Calculated properties

HfSi5N8 (Pm), +3.6% biaxial strain in the (001) plane by GFN1-xTB (tight binding) (remark: doubtful) → conduction-band effective mass 6.03 m_e
monoclinic Cd3 Mg1 O7 Zn3 (Cm, no. 8), uniaxial [001] strain of +1.6% by DFT-PBE → conduction-band effective mass 0.09 m_e
tetragonal Ba1 O9 Sr2 Zr3 (P4/mmm, no. 123) by optB88-vdW → conduction-band effective mass 0.49 m_e
monoclinic Cd1 Mn1 Se2 (Cm, no. 8), uniaxial [001] strain of +0.75% by DFT (LDA) → conduction-band effective mass 0.13 m_e